Calculations on one HF molecule in vitreous SiO2 (energetically preferred site in one glass model, centered 2.63 Å from the nearest atom of the unperturbed network, closest approach H–O at 1.73 Å) with r2SCAN+rVV10 (remark: not checked against measurements; a learned potential made the glass) yield a solution energy (relative to the free gas, negative if bound) of -0.49 eV and a zero-point vibrational energy (ZPVE) correction to the solution energy of 0.07 eV.

Calculations on interstitial Zn in amorphous Si4O5N2 (+1 charge state, Fermi level at the middle of the gap, averaged over supercells using the most stable site in each) with r2SCAN meta-GGA (remark: not checked against measurements; a learned potential made the glass; charge or spin leaves the guest in some cells) yield a solution energy referenced to bulk Zn of 1.26 eV and a solution energy relative to a free zinc atom of -0.22 eV.

With optB86b-vdW on r2SCAN geometries, we obtain for sodium replacing silicon in cubic CoSi2 (#225) (chemical potentials bounded by the elemental phases or spontaneous vacancy formation, competing compounds not considered) (remark: not checked against measurements) an E_sol(Na), Co-rich, μ_Na = E_bulk(Na) of 2.52 eV and an E_sol(Na), Si-rich, μ_Na = E_bulk(Na) of 3.19 eV.

With r2SCAN+rVV10 on rescaled r2SCAN geometries, we obtain for H trapped at a vacancy of Al in TiAlN2 (I41/amd) (H next to 1 N, one Ti atom moved from its own site to a site of Al, including the vacancy's formation, H taken from H2 gas, removed Al referred to the pure element) (remark: not checked against measurements) a dissolution energy neglecting zero-point vibrations of 1.44 eV and a solution energy including r2SCAN zero-point energy of 1.61 eV.

Calculations on a substitutional molybdenum atom in hexagonal Ti (#194) with RPBE on r2SCAN geometries (remark: not checked against measurements) yield a solution energy of Mo relative to bulk Mo of 0.54 eV.

Calculations on one CO2 molecule in H-free amorphous silicon oxycarbide with 9 at.% C (Si42C10O64 model) (most stable location in one simulation box, center-to-nearest-atom distance in undisturbed glass: 2.97 Å, shortest O···O contact: 2.96 Å) with r2SCAN on r2SCAN+rVV10 geometries (remark: not checked against measurements; the glass is a bond-switching model; for the intact gas, which may also react with the glass) yield a solution energy (relative to the free gas, negative if bound) of -0.15 eV.

With r2SCAN meta-GGA, we obtain for silver replacing carbon in cubic TiC (#225) (chemical potentials bounded by the elemental phases or spontaneous vacancy formation, competing compounds not considered) (remark: not checked against measurements) an E_sol(Ag), Ti-rich, μ_Ag = E_bulk(Ag) of 4.43 eV and an E_sol(Ag), C-rich, μ_Ag = E_bulk(Ag) of 5.23 eV.

With HSE06 on r2SCAN geometries, we obtain for interstitial Ni in amorphous Al2O3 (+1 charge state, Fermi level at the middle of the gap, averaged over supercells using the most stable site in each) (remark: not checked against measurements; a learned potential made the glass; the glass settled further in some cells) a solution energy relative to a free nickel atom of -2.83 eV.

With r2SCAN on r2SCAN+rVV10 geometries, we obtain for one Cl2 molecule in borophosphosilicate glass with a 3:2:14 molar ratio of boron to phosphorus to silicon (model composition Si28B6P4O75) (energetically preferred site in one glass model, centered 2.91 Å from the nearest atom of the unperturbed network, closest approach Cl–O at 2.66 Å) (remark: not checked against measurements; the glass is a bond-switching model) a solution energy (relative to the free gas, negative if bound) of -0.02 eV.

Calculations on one Ne atom in amorphous Si:H at 10 at.% H concentration (cell composition H12Si108) (energetically preferred site in one glass model, centered 2.24 Å from the nearest atom of the unperturbed network, closest approach Ne–H at 2.36 Å) with PBE0-D3(BJ) on r2SCAN+rVV10 geometries (remark: not checked against measurements; a learned potential made the glass) yield a solution energy (relative to the free gas, negative if bound) of 0.03 eV.

Calculations on interstitial Pd in amorphous Ru50Ta50 (initially placed in the largest voids and relaxed, averaged over sites) with r2SCAN meta-GGA (remark: not checked against measurements; a learned potential made the glass) yield a solution energy referenced to bulk Pd of 0.21 eV.

Calculations on interstitial Zn in amorphous In2O3 (+2 charge state, Fermi level at the middle of the gap, averaged over supercells using the most stable site in each) with r2SCAN+rVV10 on r2SCAN geometries (remark: not checked against measurements; a learned potential made the glass) yield a solution energy referenced to bulk Zn of -3.04 eV and a solution energy relative to a free zinc atom of -4.72 eV.

With PBEsol on r2SCAN geometries, we obtain for interstitial Zr in amorphous Ti42C17N41 (initially placed in the largest voids and relaxed, averaged over sites) (remark: not checked against measurements; a learned potential made the glass) a solution energy referenced to bulk Zr of -2.53 eV.

With DD-PBE0 on r2SCAN geometries, we obtain for an extra Mo atom in amorphous Ga2O3 (charge +5, Fermi level at mid-gap, mean over cells' lowest sites) (remark: not checked against measurements; a learned potential made the glass) a solution energy relative to a free molybdenum atom of -7.98 eV.

Calculations on one Ar atom in vitreous GeS2 (energetically preferred site in one glass model, centered 3.01 Å from the nearest atom of the unperturbed network, closest approach Ar–S at 3.46 Å) with r2SCAN+rVV10 (remark: not checked against measurements; a learned potential made the glass) yield a solution energy (relative to the free gas, negative if bound) of -0.09 eV and a zero-point vibrational energy (ZPVE) correction to the solution energy of 0.01 eV.

With r2SCAN on rescaled RPBE geometries, we obtain for a boron interstitial in cubic Co (#225) (ferromagnetic, lowest-energy site, B coordinated by 6 Co, referenced to B2H6 with H2 released) (remark: the same calculation in RPBE missed its lab check on heats of solution; this functional tends to overestimate metals' moments) a dissolution energy neglecting zero-point vibrations of 1.45 eV and an E_sol incl. RPBE ZPE of 1.12 eV.

Calculations on H trapped at a vacancy of Si in RhSi (Pnma) (H next to 3 Rh, including the vacancy's formation, H taken from H2 gas, removed Si referred to the pure element) with r2SCAN meta-GGA (remark: not checked against measurements) yield a dissolution energy neglecting zero-point vibrations of 2.58 eV and an E_sol (with ZPE) of 2.60 eV.

With r2SCAN+rVV10 on r2SCAN geometries, we obtain for an interstitial Mg atom in amorphous hydrogenated silicon carbonitride, a-SiCN:H, containing 39 at.% H (+1 charge state, Fermi level at the middle of the gap, averaged over supercells using the most stable site in each) (remark: not checked against measurements; the glass is a bond-switching model; charge or spin leaves the guest in some cells; the glass settled further in some cells) a solution energy referenced to bulk Mg of 1.07 eV and a solution energy relative to a free magnesium atom of -0.74 eV.

With PBEsol on r2SCAN geometries, we obtain for sodium replacing titanium in hexagonal Ti5Si3 (#193) (lowest-energy inequivalent site, rich limits bounded by the elemental phases or spontaneous vacancy formation, competing compounds not considered) (remark: not checked against measurements) an E_sol(Na), Ti-rich, μ_Na = E_bulk(Na) of 3.01 eV and an E_sol(Na), Si-rich, μ_Na = E_bulk(Na) of 1.66 eV.

With PBEsol on r2SCAN geometries, we obtain for a single Sn atom inserted into an amorphous SiN:H network with 20 at.% H (+4 charge state, Fermi level at the middle of the gap, averaged over supercells using the most stable site in each) (remark: not checked against measurements; the glass is a bond-switching model; the guest binds to a flaw of the glass in some cells) a solution energy referenced to bulk Sn of 7.17 eV and a solution energy relative to a free tin atom of 3.60 eV.

Calculations on rhodium replacing scandium in cubic Al3Sc (#221) (chemical potentials bounded by the elemental phases or spontaneous vacancy formation, competing compounds not considered) with optB86b-vdW on r2SCAN geometries (remark: not checked against measurements) yield an E_sol(Rh), Al-rich, μ_Rh = E_bulk(Rh) of -0.95 eV and an E_sol(Rh), Sc-rich, μ_Rh = E_bulk(Rh) of 0.97 eV.

With PBEsol on r2SCAN geometries, we obtain for Ru on Ta's site in TaN (P-6m2) (rich limits set by the pure elements or spontaneous vacancies, ignoring other compounds) (remark: not checked against measurements) an E_sol(Ru), Ta-rich, μ_Ru = E_bulk(Ru) of 3.83 eV and an E_sol(Ru), N-rich, μ_Ru = E_bulk(Ru) of 1.16 eV.

With r2SCAN meta-GGA, we obtain for lithium interstitial in amorphous SiBCN with 8% hydrogen (+1 charge state, Fermi level at the middle of the gap, averaged over supercells using the most stable site in each) (remark: not checked against measurements; the glass is a bond-switching model; the guest binds to a flaw of the glass in some cells; the glass settled further in some cells) a solution energy referenced to bulk Li of -1.42 eV and a solution energy relative to a free lithium atom of -2.99 eV.

With rev-vdW-DF2 on r2SCAN+rVV10 geometries, we obtain for one CH4 molecule in phosphosilicate glass (PSG) with P:Si = 1:8 (Si32P4O74 model) (energetically preferred site in one glass model, centered 3.19 Å from the nearest atom of the unperturbed network, closest approach H–O at 2.63 Å) (remark: not checked against measurements; the glass is a bond-switching model) a solution energy (relative to the free gas, negative if bound) of -0.32 eV.

With PBEsol on r2SCAN geometries, we obtain for a ruthenium interstitial in tetragonal Ti2N (#136) (remark: not checked against measurements; a lower, disordered structure isn't counted) a solution energy of Ru relative to bulk Ru of 4.57 eV.

Calculations on chlorine trapped by the molybdenum vacancy in cubic Mo3Al (#223) (3 Al and 6 Mo around Cl, counting Mo vacancy formation relative to pure Mo, Cl supplied by HCl with loss of H2) with r2SCAN meta-GGA (remark: not checked against measurements) yield a dissolution energy neglecting zero-point vibrations of 4.86 eV and an E_sol (with ZPE) of 4.85 eV.

Calculations on F trapped at a vacancy of N in Ta2N (P-31m) (the lowest of the inequivalent N sites, F next to 4 Ta and 2 N, including the vacancy's formation, F taken from F2 gas, removed N referred to the pure element) with r2SCAN meta-GGA (remark: not checked against measurements) yield a dissolution energy neglecting zero-point vibrations of 2.00 eV and an E_sol (with ZPE) of 2.06 eV.

Calculations on Co on Ta's site in TiTaN2 (I41/amd) (an ordered alloy) with PBEsol on r2SCAN geometries (remark: not checked against measurements) yield a Co impurity formation energy, referenced to bulk Co and bulk Ta of 2.83 eV.

With r2SCAN meta-GGA, we obtain for Al on C's site in W2C (P-31m) (the lowest of the inequivalent sites) (remark: not checked against measurements) a solution energy of Al relative to bulk Al and diamond of 4.44 eV.

Calculations on an interstitial Sr atom in fluorinated silicate glass (SiOF) containing 7% F (+1 charge state, Fermi level at the middle of the gap, averaged over supercells using the most stable site in each) with PBEsol on r2SCAN geometries (remark: not checked against measurements; the glass is a bond-switching model) yield a solution energy referenced to bulk Sr of -0.86 eV and a solution energy relative to a free strontium atom of -2.67 eV.

With r2SCAN on r2SCAN+rVV10 geometries, we obtain for one N2 molecule in porous organosilicate glass (SiCOH) with two methyl groups to three Si (modelled as Si27C18O45H54) (at one cell's lowest site, centred 2.96 Å from the nearest atom of the undisturbed glass, closest contact N to H 2.82 Å) (remark: not checked against measurements; the glass is a bond-switching model) a solution energy (relative to the free gas, negative if bound) of -0.06 eV.

With r2SCAN+rVV10, we obtain for one HF molecule in threefold-coordinated (sp²) amorphous BN (energetically preferred site in one glass model, centered 2.79 Å from the nearest atom of the unperturbed network, closest approach H–N at 1.75 Å) (remark: not checked against measurements; the glass is a bond-switching model; for the intact gas, which may also react with the glass) a solution energy (relative to the free gas, negative if bound) of -0.67 eV and a zero-point vibrational energy (ZPVE) correction to the solution energy of 0.07 eV.